Simulation summary

Calculations on the (11-20) facet of ordered Hf₀.₅Zr₀.₅As₀.₅P₀.₅ (P-6m2) (t_film = 7.4 Å) with HSE06 yield a vacuum work function of 3.95 eV.
With SevenNet-l3i5 (machine-learned potential), we obtain for a Si(Al) center (next to 3 Al, 3 Co, 3 Cu and 2 Ir) in intermetallic IrCo₂Cu₂Al₅ (C2/m) (1 out of 15) a substitution energy of -0.04 eV.
Calculations on a Cd(Bi) center (site 1 of 2) in CaBi₂RuO₆ (calcium bismuth ruthenium oxide) (R3) (1 out of 6) with AM05 (remark: doubtful: it includes the strain energy of another functional's geometry) yield a substitution energy of 0.21 eV.
With r2SCAN+SOC, we obtain for an As(Se) center (site 1 of 5) in ordered PtS₀.₂₅Se₁.₂₅Te₀.₅ (P3m1) (1 out of 15) a near-Fermi-level density of states (DOS, window half-width ≈ 0.4 eV) of 0.261 states/eV per atom.
Calculations on a Cᵢ⁰ center in Ti₃HfCN₃ (Amm2) (supercell of 32 atoms) with MS0 yield a near-Fermi-level density of states (DOS, window half-width ≈ 0.4 eV) of 0.321 states/eV per atom.
With r2SCAN, we obtain for intermetallic Ta₃Co₅ (Cmmm) a calculated bandgap energy of 0.00 eV.
With OFR2, we obtain for BaPt2As (Fddd) a near-Fermi-level density of states (DOS, window half-width ≈ 0.4 eV) of 0.388 states/eV per atom.
Calculations on a neutral Zn vacancy (site 1 of 3) in SrAg6Zn6 (C2/m) (26-atom cell) with HSE06 yield a near-Fermi-level density of states (DOS, window half-width ≈ 0.4 eV) of 0.297 states/eV per atom.
Calculations on Co₆Al₅CdSi₃ (cobalt aluminum cadmium silicide) (P31m) (pair arrangement: intermediate) with r2SCAN yield a unit-cell parameter a of 6.709 Å, a lattice parameter c of 10.07 Å and a shortest Cd···Cd pair distance d_min of 3.874 Å.
Calculations on a Cᵢ⁰ center in intermetallic CaAu₂Zn₅ (Immm) (vs. pure elements, 24 atoms/cell) with r2SCAN yield an E_f of 2.43 eV.
With TPSS, we obtain for an Al(In)⁰ center (site 2 of 5) in ordered In₀.₆₂₅Al₀.₃₇₅P₀.₈₇₅Sb₀.₁₂₅ (Pm) (vs. pure elements, 32 atoms/cell) (remark: doubtful: it includes the strain energy of another functional's geometry) an E_f of -0.94 eV.
With mBEEF, we obtain for Sn substituting for Ga (site 2 of 5) in InGa5N5As (Cm) (1 in 15) (remark: doubtful: it includes the strain energy of another functional's geometry) a substitution energy of 1.88 eV.
Calculations on the (010) facet of Mn₂Ag₂AlS₆ (manganese silver aluminum sulfide) (C2/m) (t_film = 15.2 Å) with r2SCAN (remark: doubtful: it includes the strain energy of another functional's geometry) yield a surface energy per unit area of 0.37 J m⁻².
With r2SCAN+SOC, we obtain for the (110) facet of intermetallic Ag₃In₂Sn₂ (C2/m) (t_film = 9.0 Å) a vacuum work function of 4.31 eV.
With EAM (force field), we obtain for intermetallic Au₈Ag (I4/mmm) a min. optical phonon freq. at Γ (imag. as negative) of 63.54 cm-1.
Calculations on the (100) facet of BeHgZn₃Te₅ (beryllium mercury zinc telluride) (Imm2) (t_film = 6.4 Å) with r2SCAN yield a mean nearest-neighbour (NN) spacing of 2.580 Å, a film thickness t from the outermost nuclear positions of 4.982 Å and a shortest interatomic distance d_min of 2.395 Å.